{"formula": "ordered TiSbTe0.75Se0.25", "sg": "C2", "xc": "SCAN+rVV10", "remark": "doubtful: it includes the strain energy of another functional's geometry", "energy of mixing from TiSbTe and TiSbSe in the Immm structure [meV/atom]": 11.86}